DFT results

Within r2SCAN meta-GGA, trigonal LiO6OsW (P321) is found to have an energy gain of the FM state over the most stable alternative spin configuration of -204 meV per magnetic atom.
Within r²SCAN+U, tetragonal F6MnPd2 (P42/mnm) is found to have an energy gain of the FM state over the most stable alternative spin configuration of -93 meV per magnetic atom.
cubic Co4MnSc3 (Im-3m) was studied in r2SCAN meta-GGA, where its energy gain of the FM state over the most stable alternative spin configuration equals 77 meV per magnetic atom.
tetragonal CrF6LiMn (P42nm) was studied in r²SCAN+U, where its energy gain of the FM state over the most stable alternative spin configuration equals -1 meV per magnetic atom.
orthorhombic Cl3NaV (Pnma) was studied in r²SCAN+rVV10, where its energy gain of the FM state over the most stable alternative spin configuration equals -2 meV per magnetic atom.
Within r²SCAN+rVV10, BiFeO3 (Pcca) is found to have an energy gain of the FM state over the most stable alternative spin configuration of -249.2 meV per magnetic atom.
Within r2SCAN meta-GGA, trigonal lanthanum gadolinium oxide (P3m1) is found to have an energy gain of the FM state over the most stable alternative spin configuration of -1 meV per magnetic atom.
CaMnO4 (I41/amd) was studied in r2SCAN meta-GGA, where its energy gain of the FM state over the most stable alternative spin configuration equals 18 meV per magnetic atom.
Within r2SCAN meta-GGA, orthorhombic IO6RbRu (Imma) is found to have an energy gain of the FM state over the most stable alternative spin configuration of -136 meV per magnetic atom.
Within r²SCAN+rVV10, triclinic F12V5 (P-1) is found to have an energy gain of the FM state over the most stable alternative spin configuration of 17 meV per magnetic atom.